Computed values

When CoGa2Se4 in I-42m is calculated with DFT (PBEsol), the net spin moment is 0.00 μB/atom.